Calculated properties

compound	case	theory	remark	result
amorphous In-Ga-Zn oxide (In:Ga:Zn = 2:3:1)	O atom (neighbours Ga at 1.83 Å (which has 4 O), Ga at 1.91 Å (5 O), Zn at 1.91 Å (4 O); 1.79 Å from the defect) at an O vacancy (charge +2; the missing O was bonded to 1 In, 1 Ga and 1 Zn; nearest metals Zn at 1.7 Å, Ga at 1.9 Å, In at 2.3 Å, Ga at 3.5 Å and Ga at 3.8 Å), 1 eV broadening, energy scale calibrated to ZnO's measured peak	r2SCAN with half a core hole	such values missed their lab check; a learned potential made the glass	leading-edge position of the O K-edge XAS at σ_abs = 0.25 Mb 532.40 eV; centre of gravity of the oxygen K-edge X-ray absorption spectrum over 528–548 eV 539.09 eV; energy position of peak 1 of 3 in the O K-edge X-ray absorption near-edge structure 535.9 eV; energy of the 2nd of 3 peaks in the O K-edge XANES 538.0 eV; hν at O K-edge XAS peak 3 of 3 540.6 eV
amorphous InGaZnO4 of low density (5.53 g/cm³)	O atom (neighbours In at 2.11 Å (which has 6 O), In at 2.16 Å (6 O), In at 2.17 Å (6 O), In at 2.21 Å (6 O)), defect-free, quenched sample 6, 1 eV broadening, energy scale calibrated to ZnO's measured peak	r2SCAN with half a core hole	such values missed their lab check; a learned potential made the glass	leading-edge position of the O K-edge XAS at σ_abs = 0.25 Mb 531.97 eV; centre of gravity of the oxygen K-edge X-ray absorption spectrum over 528–548 eV 538.49 eV; energy position of peak 1 of 2 in the O K-edge X-ray absorption near-edge structure 535.4 eV; energy of the 2nd of 2 peaks in the O K-edge XANES 538.3 eV
Ga2O3 in the amorphous state	O atom (neighbours Ga at 1.86 Å (which has 5 O), Ga at 1.92 Å (6 O), Ga at 1.95 Å (5 O)), defect-free, melt-quenched sample 7, broadened by 1 eV, energy scale aligned to the experimental peak of ZnO	r2SCAN with a full core hole	such values missed their lab check; a learned potential made the glass	leading-edge position of the O K-edge XAS at σ_abs = 0.25 Mb 532.51 eV; centre of gravity of the oxygen K-edge X-ray absorption spectrum over 528–548 eV 539.31 eV; energy position of peak 1 of 3 in the O K-edge X-ray absorption near-edge structure 534.4 eV; energy of the 2nd of 3 peaks in the O K-edge XANES 539.2 eV; hν at O K-edge XAS peak 3 of 3 542.8 eV
non-crystalline In–Ga–Zn oxide with [In]:[Ga]:[Zn] = 2:1:1	O atom (of those within 4 Å) whose 1s level changes most at an O vacancy (charge 0)	r2SCAN with a full core hole	such values missed their lab check; a learned potential made the glass; some sites may ionize in a larger cell; some sites include a lasting rearrangement of the glass	photon energy at which the O K-edge absorption cross-section rises to 0.25 Mb (mean of 33 sites, 1 eV broadening, calibrated on the experimental ZnO peak) 531.43 eV; lowest O K-edge XAS onset energy among 33 sites (at a cross section of 0.25 Mb, broadened by 1 eV, aligned to the experimental ZnO peak) 530.51 eV; onset energy E_onset of the O K absorption edge at 0.25 Mb (largest of 33 site values, 1 eV broadening, calibrated against the measured ZnO peak) 532.23 eV; standard deviation (1σ) of the O K-edge absorption onset over 33 sites 0.38 eV; O K-edge absorption onset averaged over the 4 sites bonded to 2 In and 1 Ga (0.25 Mb threshold, 1 eV broadening, calibrated to the measured ZnO peak) 531.72 eV; arithmetic mean of the oxygen K-edge onsets of the 6 sites with bonds to 2 indium, 1 gallium and 1 zinc atoms (defined at 0.25 Mb, 1 eV spectral broadening, energy axis calibrated with the measured ZnO peak) 531.72 eV
non-crystalline In–Ga–Zn oxide with [In]:[Ga]:[Zn] = 1:4:1	O atom (neighbours Ga at 1.84 Å (which has 4 O), Zn at 2.04 Å (5 O), Ga at 2.18 Å (5 O), In at 2.27 Å (6 O)), defect-free, melt-quenched sample 5, broadened by 1 eV, energy scale aligned to the experimental peak of ZnO	r2SCAN with a full core hole	such values missed their lab check; a learned potential made the glass	leading-edge position of the O K-edge XAS at σ_abs = 0.25 Mb 532.35 eV; centre of gravity of the oxygen K-edge X-ray absorption spectrum over 528–548 eV 538.36 eV; energy position of peak 1 of 2 in the O K-edge X-ray absorption near-edge structure 534.1 eV; energy of the 2nd of 2 peaks in the O K-edge XANES 538.4 eV
amorphous In-Ga-Zn oxide (In:Ga:Zn = 4:1:1)	O atom (neighbours In at 2.03 Å (which has 4 O), Zn at 2.07 Å (5 O), In at 2.08 Å (5 O); 2.81 Å from the defect) at an O vacancy (charge 0; the missing O was bonded to 4 In; nearest metals In at 2.0 Å, In at 2.1 Å, In at 2.5 Å, In at 2.7 Å and Ga at 3.4 Å), 1 eV broadening, energy scale calibrated to ZnO's measured peak	r2SCAN with half a core hole	such values missed their lab check; a learned potential made the glass	leading-edge position of the O K-edge XAS at σ_abs = 0.25 Mb 530.56 eV; centre of gravity of the oxygen K-edge X-ray absorption spectrum over 528–548 eV 538.30 eV; energy position of peak 1 of 3 in the O K-edge X-ray absorption near-edge structure 534.4 eV; energy of the 2nd of 3 peaks in the O K-edge XANES 537.7 eV; hν at O K-edge XAS peak 3 of 3 541.8 eV
non-crystalline In–Ga–Zn oxide with [In]:[Ga]:[Zn] = 2:1:3	O atom (neighbours Zn at 1.94 Å (which has 4 O), Zn at 2.00 Å (5 O), Zn at 2.04 Å (4 O), Zn at 2.17 Å (5 O)), defect-free, melt-quenched sample 7, broadened by 1 eV, energy scale aligned to the experimental peak of ZnO	r2SCAN with a full core hole	such values missed their lab check; a learned potential made the glass	leading-edge position of the O K-edge XAS at σ_abs = 0.25 Mb 531.82 eV; centre of gravity of the oxygen K-edge X-ray absorption spectrum over 528–548 eV 538.37 eV; energy position of peak 1 of 4 in the O K-edge X-ray absorption near-edge structure 534.8 eV; energy of the 2nd of 4 peaks in the O K-edge XANES 538.0 eV; hν at O K-edge XAS peak 3 of 4 540.6 eV; O K-edge XAS peak position (4th of 4 peaks) 544.3 eV
amorphous In-Ga-Zn oxide (In:Ga:Zn = 3:2:1)	O atom (neighbours Ga at 2.01 Å (which has 5 O), In at 2.12 Å (5 O), In at 2.12 Å (5 O), Zn at 2.15 Å (5 O)), defect-free, quenched sample 1, 1 eV broadening, energy scale calibrated to ZnO's measured peak	r2SCAN with a full core hole	such values missed their lab check; a learned potential made the glass	leading-edge position of the O K-edge XAS at σ_abs = 0.25 Mb 531.88 eV; centre of gravity of the oxygen K-edge X-ray absorption spectrum over 528–548 eV 538.52 eV; energy position of peak 1 of 3 in the O K-edge X-ray absorption near-edge structure 533.8 eV; energy of the 2nd of 3 peaks in the O K-edge XANES 537.7 eV; hν at O K-edge XAS peak 3 of 3 539.8 eV
non-crystalline In–Ga–Zn oxide with [In]:[Ga]:[Zn] = 2:1:2	O atom (of those within 4 Å) whose 1s level changes most at an O vacancy (charge +2)	r2SCAN with half a core hole	such values missed their lab check; a learned potential made the glass; some sites include a lasting rearrangement of the glass	photon energy at which the O K-edge absorption cross-section rises to 0.25 Mb (mean of 31 sites, 1 eV broadening, calibrated on the experimental ZnO peak) 531.56 eV; lowest O K-edge XAS onset energy among 31 sites (at a cross section of 0.25 Mb, broadened by 1 eV, aligned to the experimental ZnO peak) 530.07 eV; onset energy E_onset of the O K absorption edge at 0.25 Mb (largest of 31 site values, 1 eV broadening, calibrated against the measured ZnO peak) 532.50 eV; standard deviation (1σ) of the O K-edge absorption onset over 31 sites 0.55 eV; O K-edge absorption onset averaged over the 3 sites bonded to 2 In and 1 Ga (0.25 Mb threshold, 1 eV broadening, calibrated to the measured ZnO peak) 531.36 eV; arithmetic mean of the oxygen K-edge onsets of the 5 sites with bonds to 2 indium, 1 gallium and 1 zinc atoms (defined at 0.25 Mb, 1 eV spectral broadening, energy axis calibrated with the measured ZnO peak) 531.78 eV
amorphous gallium zinc oxide with an atomic Ga:Zn ratio of 2:1	O atom (neighbours Ga at 1.86 Å (which has 4 O), Ga at 1.89 Å (4 O), Ga at 1.95 Å (3 O); 3.18 Å from the defect) at an O vacancy (charge 0; the missing O was bonded to 2 Ga and 1 Zn; nearest metals Zn at 1.6 Å, Ga at 1.7 Å, Ga at 2.4 Å, Ga at 3.1 Å and Ga at 3.2 Å), smeared by 1 eV, energy axis anchored to the peak position measured for ZnO	LAK with a full core hole on r2SCAN geometries	such values missed their lab check; a learned potential made the glass	leading-edge position of the O K-edge XAS at σ_abs = 0.25 Mb 532.55 eV; centre of gravity of the oxygen K-edge X-ray absorption spectrum over 528–548 eV 538.55 eV; energy position of peak 1 of 2 in the O K-edge X-ray absorption near-edge structure 535.4 eV; energy of the 2nd of 2 peaks in the O K-edge XANES 544.8 eV
amorphous Ga-Zn oxide (Ga:Zn = 5:1)	O atom (neighbours Ga at 1.87 Å (which has 4 O), Ga at 1.88 Å (4 O), Zn at 1.93 Å (4 O); 2.53 Å from the defect) at an O vacancy (charge 0; the missing O was bonded to 2 Ga and 1 Zn; nearest metals Ga at 1.6 Å, Ga at 1.6 Å, Zn at 2.3 Å, Ga at 2.9 Å and Ga at 3.2 Å), 1 eV broadening, energy scale calibrated to ZnO's measured peak	r2SCAN with a full core hole	such values missed their lab check; a learned potential made the glass	leading-edge position of the O K-edge XAS at σ_abs = 0.25 Mb 532.88 eV; centre of gravity of the oxygen K-edge X-ray absorption spectrum over 528–548 eV 538.75 eV; energy position of peak 1 of 3 in the O K-edge X-ray absorption near-edge structure 534.2 eV; energy of the 2nd of 3 peaks in the O K-edge XANES 537.5 eV; hν at O K-edge XAS peak 3 of 3 545.2 eV
amorphous indium zinc oxide with an atomic In:Zn ratio of 2:1	O atom (neighbours In at 2.09 Å (which has 5 O), In at 2.13 Å (6 O), In at 2.22 Å (6 O), In at 2.23 Å (6 O)), defect-free, melt-quenched sample 2, broadened by 1 eV, energy scale aligned to the experimental peak of ZnO	r2SCAN with a full core hole	such values missed their lab check; a learned potential made the glass	leading-edge position of the O K-edge XAS at σ_abs = 0.25 Mb 531.98 eV; centre of gravity of the oxygen K-edge X-ray absorption spectrum over 528–548 eV 538.24 eV; energy position of peak 1 of 2 in the O K-edge X-ray absorption near-edge structure 533.6 eV; energy of the 2nd of 2 peaks in the O K-edge XANES 538.7 eV
amorphous indium gallium oxide with an atomic In:Ga ratio of 1:5	O atom (neighbours Ga at 1.89 Å (which has 4 O), Ga at 1.90 Å (4 O), Ga at 2.02 Å (4 O); 1.98 Å from the defect) at an O vacancy (charge 0; the missing O was bonded to 3 Ga; nearest metals Ga at 1.5 Å, Ga at 1.7 Å, Ga at 1.9 Å, Ga at 3.6 Å and Ga at 3.6 Å), smeared by 1 eV, energy axis anchored to the peak position measured for ZnO	LAK with a full core hole on r2SCAN geometries	such values missed their lab check; a learned potential made the glass	leading-edge position of the O K-edge XAS at σ_abs = 0.25 Mb 531.60 eV; centre of gravity of the oxygen K-edge X-ray absorption spectrum over 528–548 eV 538.82 eV; energy position of peak 1 of 5 in the O K-edge X-ray absorption near-edge structure 532.9 eV; energy of the 2nd of 5 peaks in the O K-edge XANES 534.5 eV; hν at O K-edge XAS peak 3 of 5 538.1 eV; O K-edge XAS peak position (4th of 5 peaks) 540.3 eV
amorphous indium gallium oxide with an atomic In:Ga ratio of 2:1	O atom (neighbours In at 2.09 Å (which has 5 O), In at 2.11 Å (6 O), In at 2.28 Å (6 O), In at 2.46 Å (6 O)), defect-free, melt-quenched sample 6, broadened by 1 eV, energy scale aligned to the experimental peak of ZnO	r2SCAN with half a core hole	such values missed their lab check; a learned potential made the glass	leading-edge position of the O K-edge XAS at σ_abs = 0.25 Mb 531.37 eV; centre of gravity of the oxygen K-edge X-ray absorption spectrum over 528–548 eV 538.57 eV; energy position of peak 1 of 4 in the O K-edge X-ray absorption near-edge structure 533.2 eV; energy of the 2nd of 4 peaks in the O K-edge XANES 538.2 eV; hν at O K-edge XAS peak 3 of 4 540.3 eV; O K-edge XAS peak position (4th of 4 peaks) 546.0 eV
amorphous In-Ga-Zn oxide (In:Ga:Zn = 1:3:6)	random O atom, defect-free	LAK with a full core hole on r2SCAN geometries	such values missed their lab check; a learned potential made the glass	photon energy at which the O K-edge absorption cross-section rises to 0.25 Mb (mean of 64 sites, 1 eV broadening, calibrated on the experimental ZnO peak) 532.19 eV; lowest O K-edge XAS onset energy among 64 sites (at a cross section of 0.25 Mb, broadened by 1 eV, aligned to the experimental ZnO peak) 531.02 eV; onset energy E_onset of the O K absorption edge at 0.25 Mb (largest of 64 site values, 1 eV broadening, calibrated against the measured ZnO peak) 533.45 eV; standard deviation (1σ) of the O K-edge absorption onset over 64 sites 0.45 eV; O K-edge absorption onset averaged over the 8 sites bonded to 2 Ga and 1 Zn (0.25 Mb threshold, 1 eV broadening, calibrated to the measured ZnO peak) 532.55 eV; O K-edge absorption onset averaged over the 3 sites bonded to 2 Ga and 2 Zn (0.25 Mb threshold, 1 eV broadening, calibrated to the measured ZnO peak) 533.05 eV
amorphous gallium zinc oxide with an atomic Ga:Zn ratio of 1:1	O atom (neighbours Ga at 1.83 Å (which has 5 O), Ga at 1.90 Å (5 O), Zn at 2.18 Å (6 O)), defect-free, melt-quenched sample 4, broadened by 1 eV, energy scale aligned to the experimental peak of ZnO	LAK with a full core hole on r2SCAN geometries	such values missed their lab check; a learned potential made the glass	leading-edge position of the O K-edge XAS at σ_abs = 0.25 Mb 532.30 eV; centre of gravity of the oxygen K-edge X-ray absorption spectrum over 528–548 eV 538.57 eV; energy position of peak 1 of 2 in the O K-edge X-ray absorption near-edge structure 534.4 eV; energy of the 2nd of 2 peaks in the O K-edge XANES 541.2 eV
non-crystalline In–Ga–Zn oxide with [In]:[Ga]:[Zn] = 3:1:1	O atom (neighbours Ga at 1.83 Å (which has 4 O), Zn at 1.95 Å (4 O), In at 2.08 Å (5 O)), defect-free, melt-quenched sample 8, broadened by 1 eV, energy scale aligned to the experimental peak of ZnO	LAK with a full core hole on r2SCAN geometries	such values missed their lab check; a learned potential made the glass	leading-edge position of the O K-edge XAS at σ_abs = 0.25 Mb 532.03 eV; centre of gravity of the oxygen K-edge X-ray absorption spectrum over 528–548 eV 538.68 eV; energy position of peak 1 of 4 in the O K-edge X-ray absorption near-edge structure 533.8 eV; energy of the 2nd of 4 peaks in the O K-edge XANES 535.5 eV; hν at O K-edge XAS peak 3 of 4 540.8 eV; O K-edge XAS peak position (4th of 4 peaks) 543.9 eV
amorphous indium gallium oxide with an atomic In:Ga ratio of 1:2	O atom (neighbours Ga at 1.84 Å (which has 4 O), Ga at 1.87 Å (5 O), Ga at 1.91 Å (4 O)), defect-free, melt-quenched sample 8, broadened by 1 eV, energy scale aligned to the experimental peak of ZnO	r2SCAN with half a core hole	such values missed their lab check; a learned potential made the glass	leading-edge position of the O K-edge XAS at σ_abs = 0.25 Mb 533.70 eV; centre of gravity of the oxygen K-edge X-ray absorption spectrum over 528–548 eV 539.46 eV; energy position of peak 1 of 2 in the O K-edge X-ray absorption near-edge structure 536.8 eV; energy of the 2nd of 2 peaks in the O K-edge XANES 547.3 eV
non-crystalline In–Ga–Zn oxide with [In]:[Ga]:[Zn] = 5:1:3	O atom (neighbours Ga at 1.80 Å (which has 4 O), In at 2.18 Å (6 O), In at 2.19 Å (6 O)), defect-free, melt-quenched sample 6, broadened by 1 eV, energy scale aligned to the experimental peak of ZnO	r2SCAN with a full core hole	such values missed their lab check; a learned potential made the glass	leading-edge position of the O K-edge XAS at σ_abs = 0.25 Mb 531.78 eV; centre of gravity of the oxygen K-edge X-ray absorption spectrum over 528–548 eV 538.06 eV; energy position of peak 1 of 3 in the O K-edge X-ray absorption near-edge structure 534.3 eV; energy of the 2nd of 3 peaks in the O K-edge XANES 537.7 eV; hν at O K-edge XAS peak 3 of 3 543.9 eV
amorphous indium zinc oxide with an atomic In:Zn ratio of 5:1	O atom (of a hydroxyl; neighbours In at 2.14 Å (which has 5 O), In at 2.22 Å (6 O), In at 2.33 Å (5 O); H at 1.001 Å; 1.0 Å from the defect) at interstitial H (charge +1; as a hydroxyl; nearest metals In at 2.5 Å, In at 2.6 Å, In at 2.7 Å, In at 2.9 Å and In at 3.0 Å), smeared by 1 eV, energy axis anchored to the peak position measured for ZnO	r2SCAN with a full core hole	such values missed their lab check; a learned potential made the glass	leading-edge position of the O K-edge XAS at σ_abs = 0.25 Mb 533.45 eV; centre of gravity of the oxygen K-edge X-ray absorption spectrum over 528–548 eV 539.34 eV; energy position of peak 1 of 2 in the O K-edge X-ray absorption near-edge structure 534.9 eV; energy of the 2nd of 2 peaks in the O K-edge XANES 539.2 eV
amorphous In-Ga-Zn oxide (In:Ga:Zn = 1:1:2)	O atom (neighbours Ga at 1.79 Å (which has 4 O), Ga at 1.80 Å (4 O)), defect-free, quenched sample 7, 1 eV broadening, energy scale calibrated to ZnO's measured peak	r2SCAN with a full core hole	such values missed their lab check; a learned potential made the glass	leading-edge position of the O K-edge XAS at σ_abs = 0.25 Mb 531.75 eV; centre of gravity of the oxygen K-edge X-ray absorption spectrum over 528–548 eV 538.34 eV; energy position of peak 1 of 2 in the O K-edge X-ray absorption near-edge structure 534.6 eV; energy of the 2nd of 2 peaks in the O K-edge XANES 544.3 eV
non-crystalline In–Ga–Zn oxide with [In]:[Ga]:[Zn] = 1:3:2	O atom (neighbours Ga at 1.83 Å (which has 4 O), Zn at 2.03 Å (4 O), Zn at 2.06 Å (4 O), In at 2.30 Å (6 O)), defect-free, melt-quenched sample 5, broadened by 1 eV, energy scale aligned to the experimental peak of ZnO	r2SCAN with half a core hole	such values missed their lab check; a learned potential made the glass	leading-edge position of the O K-edge XAS at σ_abs = 0.25 Mb 532.54 eV; centre of gravity of the oxygen K-edge X-ray absorption spectrum over 528–548 eV 538.65 eV; energy position of peak 1 of 3 in the O K-edge X-ray absorption near-edge structure 534.7 eV; energy of the 2nd of 3 peaks in the O K-edge XANES 536.7 eV; hν at O K-edge XAS peak 3 of 3 544.2 eV
amorphous gallium zinc oxide with an atomic Ga:Zn ratio of 1:5	O atom (neighbours Zn at 1.95 Å (which has 4 O), Zn at 1.95 Å (4 O), Zn at 1.98 Å (4 O), Zn at 2.06 Å (5 O)), defect-free, melt-quenched sample 2, broadened by 1 eV, energy scale aligned to the experimental peak of ZnO	LAK with a full core hole on r2SCAN geometries	such values missed their lab check; a learned potential made the glass	leading-edge position of the O K-edge XAS at σ_abs = 0.25 Mb 531.93 eV; centre of gravity of the oxygen K-edge X-ray absorption spectrum over 528–548 eV 538.51 eV; energy position of peak 1 of 4 in the O K-edge X-ray absorption near-edge structure 534.6 eV; energy of the 2nd of 4 peaks in the O K-edge XANES 537.2 eV; hν at O K-edge XAS peak 3 of 4 542.0 eV; O K-edge XAS peak position (4th of 4 peaks) 547.0 eV
amorphous indium zinc oxide with an atomic In:Zn ratio of 1:2	O atom (neighbours Zn at 1.97 Å (which has 4 O), In at 2.06 Å (4 O), Zn at 2.13 Å (4 O), In at 2.28 Å (6 O)), defect-free, melt-quenched sample 5, broadened by 1 eV, energy scale aligned to the experimental peak of ZnO	r2SCAN with half a core hole	such values missed their lab check; a learned potential made the glass	leading-edge position of the O K-edge XAS at σ_abs = 0.25 Mb 531.04 eV; centre of gravity of the oxygen K-edge X-ray absorption spectrum over 528–548 eV 538.17 eV; energy position of peak 1 of 3 in the O K-edge X-ray absorption near-edge structure 533.7 eV; energy of the 2nd of 3 peaks in the O K-edge XANES 536.6 eV; hν at O K-edge XAS peak 3 of 3 540.7 eV
amorphous In2O3	O atom (neighbours In at 2.15 Å (which has 5 O), In at 2.16 Å (6 O), In at 2.25 Å (4 O), In at 2.34 Å (5 O); 2.33 Å from the defect) at an O vacancy (charge 0; the missing O was bonded to 4 In; nearest metals In at 1.7 Å, In at 2.2 Å, In at 2.3 Å, In at 2.6 Å and In at 3.8 Å), 1 eV broadening, energy scale calibrated to ZnO's measured peak	r2SCAN with half a core hole	such values missed their lab check; a learned potential made the glass; it may ionize in a larger cell; includes a lasting rearrangement of the glass	leading-edge position of the O K-edge XAS at σ_abs = 0.25 Mb 530.73 eV; centre of gravity of the oxygen K-edge X-ray absorption spectrum over 528–548 eV 537.79 eV; energy position of peak 1 of 2 in the O K-edge X-ray absorption near-edge structure 533.8 eV; energy of the 2nd of 2 peaks in the O K-edge XANES 539.2 eV
amorphous indium zinc oxide with an atomic In:Zn ratio of 1:5	O atom (neighbours Zn at 1.91 Å (which has 4 O), Zn at 2.00 Å (4 O), Zn at 2.01 Å (4 O), Zn at 2.05 Å (4 O)), defect-free, melt-quenched sample 2, broadened by 1 eV, energy scale aligned to the experimental peak of ZnO	LAK with a full core hole on r2SCAN geometries	such values missed their lab check; a learned potential made the glass	leading-edge position of the O K-edge XAS at σ_abs = 0.25 Mb 531.76 eV; centre of gravity of the oxygen K-edge X-ray absorption spectrum over 528–548 eV 538.79 eV; energy position of peak 1 of 4 in the O K-edge X-ray absorption near-edge structure 534.7 eV; energy of the 2nd of 4 peaks in the O K-edge XANES 537.0 eV; hν at O K-edge XAS peak 3 of 4 540.9 eV; O K-edge XAS peak position (4th of 4 peaks) 543.9 eV